When the neutral F interstitial in Cs₂MnSe₂ [Ibam, no. 72] (30 atoms/cell) is calculated with PBEsol (remark: not the ground state), the calculated width of the largest electronic gap close to EF is 0.555 eV and the calculated highest occupied to lowest unoccupied eigenvalue gap is 0.146 eV. When Ge-site As (site 2 of 2) in Mo₁₂PtGe₃ [Pmmm, no. 47] (on 1 of 6 sublattice sites) is calculated with PET-MAD-S 1.6 (machine-learned potential), the ΔE_sub is 0.20 eV. We ran PBEsol on TiAu9 [C2/m] and found that its density of electronic states g(E) within roughly 0.4 eV on either side of the Fermi level is 0.458 states/eV per atom. We ran r2SCAN on orthorhombic MnCoSi [Pnma] and found that its enthalpy of formation is -0.49 eV per atom. When Eu₂PtCuAl₄ [Pm, no. 6] is calculated with HSE06, the density of electronic states g(E) within roughly 0.4 eV on either side of the Fermi level is 0.386 states/eV per atom, the degree of spin polarisation around EF is 5.08 % and the highest spin magnetic moment among all atomic sites is 6.958 Bohr magnetons. We ran r²SCAN+SOC on the Au₂PdSn (100) surface [I-4m2, no. 119] (film thickness 4.1 Å) and found that its surface energy is 0.93 J m⁻². When Cs₃AlGa₂Bi₃H₃ [R3, no. 146] is calculated with HSE06, the enthalpy of formation is -0.32 eV per atom. We ran optB86b-vdW on Ta₄FeRh [P4/mcc, no. 124] (remark: doubtful: it includes the strain energy of another functional's geometry) and found that its enthalpy of formation is -0.23 eV per atom. We ran HSE06 on In-site Al (site 3 of 4) in In₄Ga₃As₇ [Cm, no. 8] (on 1 of 12 sublattice sites) and found that its ΔE_sub is -0.55 eV. We ran AM05 on Hf substituting for Ba in tetragonal BaO2 [I4/mmm] (1 in 16) (remark: doubtful: the cells may differ in a second way, such as a distortion that only some of them made, so their differences needn't come from the stated change) and found that its total spin moment per cell is 2 Bohr magnetons and its highest spin magnetic moment among all atomic sites is 0.445 Bohr magnetons. We ran PET-MAD-S 1.6 (machine-learned potential) on BaAg₂InSn [Imm2, no. 44] and found that its enthalpy of formation is -0.41 eV per atom. When Cl substituting for O (10-fold site) in SrUO4 [R-3m] (1 in 16) is calculated with PBEsol, the calculated width of the largest electronic gap close to EF is 2.067 eV and the calculated highest occupied to lowest unoccupied eigenvalue gap is 0.000 eV. We ran r²SCAN+rVV10 on Sc3Zr3MnSb2 [P-62m] and found that its density of electronic states g(E) within roughly 0.4 eV on either side of the Fermi level is 0.840 states/eV per atom, its degree of spin polarisation around EF is 33.96 % and its highest spin magnetic moment among all atomic sites is 3.030 Bohr magnetons. We ran HSE03+SOC on the (010) surface of CsRbIn2O2 [Cm] (3.6 Å film) (remark: doubtful: the cells may differ in a second way, such as a distortion that only some of them made, so their differences needn't come from the stated change) and found that its calculated bandgap is 2.10 eV. We ran PBEsol on the (010) surface of Ca3Ni2Ga4 [C2/m] (8.6 Å film) and found that its surface energy is 1.07 J m⁻². We ran HSEsol on the BaGa (11-20) surface [P6₃/mmc, no. 194] (film thickness 14.0 Å) and found that its electron work function is 2.69 eV. We ran PBEsol on a neutral Ta-on-Nb antisite (site 2 of 4) in Ta₃Nb₅P₈ [Amm2, no. 38] (32 atoms/cell) and found that its calculated highest occupied to lowest unoccupied eigenvalue gap is 0.000 eV. We ran r²SCAN+D3(BJ) on the (010) face of strontium metavanadate (SrV₂O₆) [C2/m, no. 12] (film thickness 5.4 Å) and found that its surface energy is 0.76 J m⁻². When TiNiO3 [R3c] is calculated with PBEsol+DMFT (remark: not the ground state), the maximum PM-phase persistent d-shell moment is 1.847 Bohr magnetons and the largest instantaneous d-shell moment m_inst is 1.892 Bohr magnetons. We ran PET-OMat-S (machine-learned potential) on P substituting for S (site 1 of 2) in Pb7S3Se4 [C2/m] (1 in 9) and found that its ΔE_sub is 1.48 eV. When Ge4Bi3SbS4Te6 [Cm] is calculated with r²SCAN+rVV10 (remark: doubtful: it includes the strain energy of another functional's geometry), the mixing enthalpy with respect to R3m Ge₂Bi₂S₂Te₃ and R3m Ge₂Sb₂S₂Te₃ is -2.715 meV atom⁻¹. We ran PBE0 on Al₆Ge₅ [R-3c, no. 167] and found that its calculated width of the largest electronic gap close to EF is 1.637 eV and its calculated highest occupied to lowest unoccupied eigenvalue gap is 1.637 eV. When MoRu₄Al₃ [I4/mmm, no. 139] is calculated with PBEsol (remark: without LO-TO splitting), the highest optical phonon frequency at Γ is 378 1/cm. When Sc₅ZrN₆ [C2/m, no. 12] is calculated with PBEsol, the smallest interatomic separation is 2.228 Å.